Simulation summary

We ran BEEF-vdW on a (010)-oriented Zn6TiZr5 surface in Cmmm (thickness t = 13.8 Å) and found that its calculated bandgap is 0.0 eV.
When TaBa2As3 in Cmcm is calculated with HSE06, the calculated bandgap is 0.0 eV.
When InNbTi2 in Cmcm is calculated with HSE12s, the calculated bandgap is 0.0 eV.
We ran HSE06 on a (110)-oriented RuMo4Nb5 surface in P4/mmm (thickness t = 6.8 Å) and found that its calculated bandgap is 0.0 eV.
In experiments on bulk RhTi (phase not stated), the band gap is 0 eV (a metal, no gap). We ran HISS on a (001)-oriented RhTi surface in Cmcm (thickness t = 8.5 Å) and found that its calculated bandgap is 0.0 eV.
When a freestanding sheet of TiS2I2 in C2/m (2-layer slab) is calculated with PBEsol+DMFT, the calculated bandgap is 1.0 eV.
We ran r2SCAN on a (010)-oriented Ag4SiSe4 surface in Cm (thickness t = 17.6 Å) and found that its calculated bandgap is 0.3 eV.
When a (100)-oriented Ag5PdBa6 surface in Cmmm (thickness t = 8.4 Å) is calculated with HISS, the calculated bandgap is 0.0 eV.